Computed values

HfO2 (Pca21), Al on Hf's site next to Si on Hf's site, charge 0, spin 1/2, about C1 symmetry, nucleus: Hf with 7 O at 2.05 to 2.41 Å, 2.41 Å from the atom with the most spin
functional: HSE
remark: a lower, rearranged state exists; the electron may be partly the host's own
net spin on the atom (in its Voronoi cell): -0.006 electrons
net d spin on the atom (in its PAW sphere): -0.004 electrons

SiO2/Si(110) interface, O atom (bonded to 2 Si at 1.64 to 1.67 Å with an angle of 141°; 2.6 Å from the defect's centre; 0.4 Å into the Si from the interface) at a Si vacancy (charge -1; spin moment 1 μB; 2.9 Å into the Si from the interface) in a stack
functional: PBEsol ΔSCF on HSE06 geometries
remark: atoms' shifts narrowly missed their lab check; one small model of the interface
initial-state part of the O 1s shift (relative to the same atom without the defect): 0.02 eV
final-state (screening) part of the O 1s shift (relative to the same atom without the defect): -0.25 eV

F-43m InAs host with mercury incorporated at 1.56% of the indium lattice positions (2.8×10²⁰ cm⁻³), neutral dopants in a periodic supercell, lattice constants fixed at the undoped r2SCAN+rVV10 values, without SOC
functional: TASK on r2SCAN geometries
remark: not checked against measurements
dopant scattering potential for holes (rms matrix element times cell volume, between states 0.45 Å⁻¹ apart and 0.17 eV from the band edge): 71 eV Å³

single bismuth adatom at the B-type step edge, with its triangular microfacet, on platinum (111)
functional: r2SCAN+rVV10
remark: this method missed its lab check on metal adatoms; the slab's magnetism may be an artefact
adsorption energy at the step's foot, from the free atom (negative if bound): -5.015 eV

hydroxylated anatase TiO2(001) at a terminal OH coverage of 4.7 nm⁻², surface O atom (bonded to Ti, and to Si of the adsorbate; accepting an H bond from O; 0.1 Å above the adsorbate-free surface's top heavy atom) beside the adsorbed product of the step O-H* + SiH3(NiPr2) → O-SiH3* + HNiPr2, 0.78 nm⁻² coverage
functional: PBEsol ΔSCF on r2SCAN+rVV10 geometries
remark: its lab check passed, but had no case like this; the real surface's full reconstruction is left out; the product may have lower forms
core-level O 1s binding energy (from the vacuum level of the adsorbate-free surface, calibrated to one measured line): 536.68 eV
core-level O 1s binding-energy shift (relative to the substrate's own line): 0.99 eV

equilibrium [Zr(C2H3O2)(OH)(H2O)5]²⁺ + H2O ⇌ [Zr(C2H3O2)(OH)2(H2O)5]⁺ + H⁺ in aqueous solution, ligand, in any protonation state: acetate
functional: r2SCAN-D4/SMD//B3LYP-D4 with no outer waters and a literature proton hydration energy
remark: the same calculation in ωB97M-V/SMD missed its lab check; the method's mean absolute error on like measurements is 4.0 log units
pKa at 25 °C: 2.6

amorphous oxide of Ga and Zn in the atomic ratio 1:5, O atom (bonded to 1 Ga and 3 Zn; 2.86 Å from the defect) at interstitial H (charge -1; as H on metal; nearest metals Zn at 1.6 Å, Zn at 1.8 Å, Zn at 3.1 Å, Zn at 3.2 Å and Ga at 3.3 Å)
functional: LAK on r2SCAN geometries
remark: such values missed their lab check; a learned potential made the glass; usually not the lowest form at this charge
quadrupole coupling C_Q of ¹⁷O: 2.28 MHz

Mo3Al (Pm-3n), Na on Al's site, rich limits set by the pure elements or spontaneous vacancies, ignoring other compounds
functional: optB86b-vdW on r2SCAN geometries
remark: not checked against measurements
solution energy (Mo-rich, Na from bulk Na): 3.52 eV
solution energy (Al-rich, Na from bulk Na): 4.43 eV

H-covered diamond(111), neutral P atom on C's site, 0.88 nm² supercell
functional: r2SCAN+rVV10
remark: a carrier lies partly on the slab's underside
change in the cell's outward dipole (with P in the top atomic layer, from the slab with P in the eighth atomic layer): -0.22 e Å
change in the cell's outward dipole (with P in the top atomic layer, without that site's H, from the slab with P in the eighth atomic layer): -0.20 e Å

amorphous oxide of In and Ga in the atomic ratio 3:1, O atom (bonded to 3 In and 1 Ga; 2.90 Å from the defect) at interstitial H (charge -1; as a hydroxyl; nearest metals Ga at 2.3 Å, Ga at 2.4 Å, In at 2.8 Å, In at 3.0 Å and In at 3.1 Å)
functional: r²SCAN
remark: not checked against measurements; a learned potential made the glass; it may ionize in a larger cell; metals trap two of the electrons, and in HSE06 such forms are almost never as stable as charge +1; without the cell's charged background, about 0.2 eV higher per unit of positive charge; with the core hole its sign may differ
initial-state O 1s binding-energy shift (relative to its element's mean in the defect-free film): 0.36 eV
initial-state O 1s binding-energy shift (relative to the same atom without the defect): 0.06 eV

the third transition state in the aqueous cleavage of the Si-Si bond of SiH2(NH2)-SiH3 (a cluster model of silicon-rich nitride) by water, 3 further explicit waters, in pure water, associative path; at this point: H transfer
functional: B3LYP-D4/C-PCM
Si-Si distance (bond to the leaving group): 4.085 Å
magnitude of the imaginary frequency: 921 cm-1

bare AlN(10-10), Hf atom (in C9H17HfN2; bonded to 2 N and 5 C, and to 2 N of the surface) of reacted HfCp(NMe2)3 (split into C9H17HfN2 (on Al and N) and C2H6N (on Al)), coverage 0.59 per nm²
functional: PBEsol ΔSCF on r2SCAN+rVV10 geometries
remark: not checked against measurements; other products may be lower; less sure, as electrons probably drifted into a level that the hole pulls down; less sure for a transition metal in a compound
core-level Hf 4f7/2 binding-energy shift (relative to Hf bonded to 3 N and 5 C in gaseous HfCp(NMe2)3): 1.15 eV

amorphous oxide of In and Ga in the atomic ratio 1:5, defect-free quenched configuration #4
functional: r2SCAN ΔSCF
remark: such values missed their lab check; a learned potential made the glass
change in the mean binding-energy difference O 1s less In 3d (relative to crystalline In2O3): 0.24 eV
change in the mean binding-energy difference O 1s less Ga 2p (relative to crystalline β-Ga2O3): -0.18 eV

β-Si3N4(0001) surface with 6.0 NH2/nm² and 6.0 NH/nm², reaction N-H* + VO(OiPr)3 → N-VO(OiPr)2* + iPrOH (first ligand exchange), 1.50 nm² surface cell
functional: r2SCAN+rVV10
zero-point correction to the activation barrier (from the adsorbed state): -0.12 eV
zero-point correction to the transition-state energy (relative to the separated reactants): -0.11 eV
zero-point correction to the adsorption energy before reaction: 0.00 eV
zero-point correction to the reaction energy (from the separated reactants to the separated products): 0.00 eV

amorphous oxide with a metal composition of In:Ga:Zn = 3:1:1, O atom (neighbours Zn at 2.00 Å (which has 4 O), In at 2.10 Å (6 O), In at 2.17 Å (3 O); 2.48 Å from the defect) at an O vacancy with one H 2.7 Å away (charge -1; as H on metal; the missing O was bonded to 4 In; the metals nearest to the vacant site are In at 1.9 Å, In at 2.3 Å, In at 2.6 Å, In at 2.7 Å and In at 2.8 Å)
functional: HSE06 on r2SCAN geometries
remark: such values missed their lab check; a learned potential made the glass; it may ionize in a larger cell; metals trap two of the electrons, and in HSE06 such forms are almost never as stable as charge +1
quadrupole coupling C_Q of ¹⁷O: 5.33 MHz
field-gradient asymmetry η: 0.85

ordered Hf0.5Zr0.5O2 (No. 7), Hf-site Ti, total magnetization (μB): 2 for q = +2, 1 for q = +1
functional: DD-r2SCAN
remark: the same atoms are lower as another defect
mass-weighted displacement ΔQ between the charge states (+2/+1): 2.92 amu^½ Å
largest displacement of an atom between the charge states (+2/+1): 0.19 Å

amorphous oxide with a metal composition of In:Ga:Zn = 2:3:1, O atom (bonded to 1 In and 2 Ga; 2.88 Å from the defect) at an O vacancy holding two H (charge 0; as two H on metals; the missing O was bonded to 1 In and 2 Ga; nearest metals Ga at 2.0 Å, In at 2.1 Å, Ga at 2.5 Å, In at 3.0 Å and Ga at 3.4 Å)
functional: LAK on r2SCAN geometries
remark: such values missed their lab check; a learned potential made the glass
quadrupole coupling C_Q of ¹⁷O: 4.25 MHz

polar orthorhombic (Pca21) Hf0.75Zr0.25O2 with La on 12.5% of the cation sites and compensating vacancies on 3.12% of the O sites, zero stress, single Hf21Zr7La4O62 SQS, homogeneous polarization switching via Pbcm, O ions crossing the cation planes
functional: LDA
remark: not checked against measurements; includes an atom's hop to another site
switching barrier: 164.9 meV per formula unit
energy of the reversed state relative to the start, with the dopants left in place: 31.3 meV per formula unit
spontaneous polarization (half the charge switched along c): 70.1 μC/cm²

cubic tungsten (W) (No. 229), randomly distributed Ti_W substitutional defects, 12.0 defects per 100 lattice sites, static lattice, directionally averaged
functional: LDA + Kubo-Greenwood on PBEsol geometries
remark: the extrapolation to zero broadening is over 20% unsure; spin-orbit coupling, which is left out, would probably raise it
residual resistivity: 10.9 μΩ cm
residual resistivity per defect concentration: 0.91 μΩ cm per % of sites

near-interface N dangling bond back-bonded to two Si for Si3N4 on polar GaN faces, a-Si3N4/GaN(0001) Ga-face, interface 1, 2.7 Å into the a-Si3N4
functional: HSE
remark: one site in one model; the glass itself may hold the carrier; the carrier is trapped on other atoms nearby; this method missed its lab check
transition level above valence band of GaN (+1/0): 0.67 eV

an α-In2Se3-type monolayer of Ga2SeTe2 (Te-Ga-Se-Ga-Te from the bottom), in a form with sixfold metals and the middle anion centred (AbCaB), on the polar form's lattice
functional: r²SCAN
remark: not checked against measurements; the gap closes away from the polar form, so it's sensitive to the k-mesh; the polar form is unstable
energy relative to the polar form: 783.02 meV per 5-atom cell

third intermediate in the aqueous cleavage of the Si-O bond of Si(OH)3-OH by water (helped by NH3), 3 further explicit waters, etchant at 1 mol/L, associative path; at this point: adduct
functional: ωB97M-V/SMD//B3LYP-D4
Si-O Wiberg bond order (bond to the leaving group): 0.43
intrinsic atomic orbital charge on the central Si: 1.88 e
intrinsic atomic orbital charge on the leaving O: -0.74 e

C on Si's site near the interface of nitrided SiO2 on 4H-SiC(11-20), 0.9 Å into the 4H-SiC from interface 1, at a site bonded to 1 C + 2 N + 1 O
functional: r²SCAN
remark: one site in one model; the same calculation in HSE06 missed its lab check
effective correlation energy U (charge 0): 3.05 eV
effective correlation energy U (charge -1): 0.53 eV

initially bare Ru(0001), after adsorbing 4.0 I per nm², 0.76 nm² cell
functional: rev-vdW-DF2//r2SCAN+rVV10
remark: r2SCAN+rVV10 missed its lab check on level shifts
work function: 4.35 eV
change in work function from the unmodified surface: -0.88 eV

Si2H6(ad) → 2 SiH3(ad) on Si-terminated NbSi2(10-12), precovered with 5.2 I per nm², surface cell area 1.53 nm²
functional: rev-vdW-DF2
remark: not checked against measurements; the surface itself rearranges; an adsorbed state may be short-lived; the layer rearranges into a higher form than its reference, and a lower one may exist
reaction energy (each species adsorbed separately): -1.00 eV

gas-phase reaction SiCl3(CH2CH2CH3) + Si(CH3)(OSiH3)3 → SiCl2(CH3)(CH2CH2CH3) + SiCl(OSiH3)3, second reactant: a molecular model of a methyl; surface modeled: a low-k organosilicate
functional: ωB97X-D3(BJ)
reaction entropy at 298 K and 1 bar: 16.0 J/(mol K)

gas-phase reaction InCl2F + HCl → InCl3 + HF
functional: PW6B95-D3(BJ)//ωB97X-D3(BJ)
reaction enthalpy at 298 K: -55.6 kJ/mol

otherwise clean InP(110), reaction In(CH3)2* → InCH3* + CH3* (decomposition of an adsorbed fragment; the group's CH3 moves to a surface In atom that is bonded to its site, and its In atom bonds to a surface In atom that is bonded to its site) at two bonded surface atoms (In-CH3 and P-In(CH3)2), 1.47 nm² cell
functional: HSE06-D3(BJ)//r2SCAN+rVV10
remark: r2SCAN+rVV10 missed its lab check on barriers; the surface rearranged as it relaxed
activation barrier (from the start of the path): 0.61 eV
reverse barrier: 0.56 eV

amorphous oxide with a metal composition of In:Ga:Zn = 1:4:1, O atom (bonded to 3 Ga at 1.83 to 1.97 Å) (the higher in coupling of 2 such), defect-free quenched configuration #7
functional: r2SCAN with semicore states
remark: such values missed their lab check; a learned potential made the glass
quadrupole coupling C_Q of ¹⁷O: 5.54 MHz

4H-silicon carbide, complex formed by C-site P and C-site F, 4H polytype, charge +1, spin 1/2, on the quasi-cubic site of C and the quasi-cubic site of C, about C1 symmetry, nucleus: C with 4 Si at 1.88 to 1.89 Å, 4.95 Å from the atom with the most spin
functional: PBEsol on HSE06 geometries
isotropic ¹³C hyperfine coupling a: 26.5 MHz
axial ¹³C hyperfine coupling b (A∥ = a + 2b): 4.03 MHz
net spin on the atom (in its Voronoi cell): 0.037 electrons

α-quartz germania, complex formed by a vacant O site and Ge-site Y, charge 0, spin 1/2, about C1 symmetry, nucleus: Y with 6 O at 2.07 to 3.01 Å, part of the defect, 3.47 Å from the atom with the most spin
functional: HSE
remark: this charge is never the stable one; the isotropic part lacks core polarization
isotropic ⁸⁹Y hyperfine coupling a: -3.67 MHz
axial ⁸⁹Y hyperfine coupling b (A∥ = a + 2b): -0.38 MHz

wurtzite gallium nitride (No. 186), Ga-site Sr, charge 0, spin 1/2, about Cs symmetry, nucleus: Ga with 4 N at 1.94 to 2.00 Å, 4.94 Å from the atom with the most spin
functional: HSE
quadrupole coupling eQVzz/h of ⁶⁹Ga: 10.1 MHz
field-gradient asymmetry η: 0.20
net spin on the atom (in its Voronoi cell): 0.000 electrons